Computed values

Q: What does DFT-r2SCAN give for a neutral Ge vacancy (site 3 of 6) in SnGe6 in R-3m (42-atom cell)?
A: The mean density of states in a window of roughly ±0.4 eV centred on EF is 0.156 states/eV per atom.

Q: What does DFT (LDA) give for a neutral Ru vacancy defect (site 2 of 2) in Ru2CoNiAl4 in P4/mmm (32-atom simulation cell) (remark: doubtful: the average over energy may be far from the value at the Fermi level itself, and can even change the other way)?
A: The mean density of states in a window of roughly ±0.4 eV centred on EF is 0.339 states/eV per atom.

Q: What does HSE06+D3(BJ) give for Nb substituting for W (site 1 of 3) in TaW3S5Se3 in P3m1 (1 in 9)?
A: The mean density of states in a window of roughly ±0.4 eV centred on EF is 0.205 states/eV per atom.

Task: estimate the DFT-HSE06 result for a neutral F vacancy defect (next to 1 Hg and 2 Li) in Li2HgHF6 in C2/m (30-atom simulation cell).
Answer: mean density of states in a window of roughly ±0.4 eV centred on EF 0.153 states/eV per atom

Task: estimate the DFT-PBEsol result for a neutral Ti vacancy defect (13-fold site) in Ti6CuGa2 in P-62m (27-atom simulation cell).
Answer: mean density of states in a window of roughly ±0.4 eV centred on EF 1.125 states/eV per atom

Task: estimate the HISS result for La2PdCu3Ge4 in P-4m2.
Answer: mean density of states in a window of roughly ±0.4 eV centred on EF 0.323 states/eV per atom

Task: estimate the DFT-HSE06 result for a neutral Zr vacancy (next to 3 Pd, 12 Zn and 1 Zr) in Zr3PdZn8 in Cm (36-atom cell).
Answer: mean density of states in a window of roughly ±0.4 eV centred on EF 0.492 states/eV per atom

Q: What does DFT-HSE06 give for a Cr atom occupying a vanadium lattice site (6-fold site) in Ta4V9 in R-3m (substitution level 1/36)?
A: The mean density of states in a window of roughly ±0.4 eV centred on EF is 0.728 states/eV per atom.